First-principles data

1. the Al adatom on Al/Zr-terminated CrB-type ZrAl(001), ideal cut: DFT-PBEsol (remark: the same calculation in r2SCAN missed its lab check on pure metals' adatoms; no saddle was resolved above the path's highest minimum; the saddle point is unconfirmed; uses lower magnetic states in which it wasn't relaxed; this ideal face wouldn't be stable in equilibrium) diffusion barrier Em along [100] 0.53 eV, migration energy barrier transverse to [100] 1.80 eV
2. monoclinic Al8Mo3 (space group #12), aluminum-on-molybdenum-site plus molybdenum monovacancy pair, β = 101°: DFT (r2SCAN) (remark: this method missed its lab check on diffusion in compounds; a lower path may exist; uses lower magnetic states in which it wasn't relaxed; the path runs obliquely to this direction) migration energy along the c axis 5.65 eV, activation energy for diffusion along c (formation + migration), stoichiometric crystal at 300 °C 9.35 eV, Em (∥ c) from the lowest metastable minimum on the path 5.07 eV
3. Si vacancy on the Si-terminated (111) surface of CsCl-type OsSi, bulk-terminated, minimum-surface-energy termination: DFT-PBEsol (remark: the same calculation in r2SCAN missed its lab check on pure metals' adatoms; this ideal face wouldn't be stable in equilibrium) hopping barrier 0.53 eV, sum of formation and migration energies for diffusion, stoichiometric composition at 300 °C 2.41 eV
4. surface V_Lu on LuSi(001) (CrB prototype, Lu/Si termination), bulk-truncated surface: DFT-PBEsol (remark: the same calculation in r2SCAN missed its lab check on pure metals' adatoms; this ideal face wouldn't be stable in equilibrium) diffusion barrier Em along [100] 1.66 eV, activation energy for diffusion along [100] (formation + migration), stoichiometric crystal at 300 °C 2.72 eV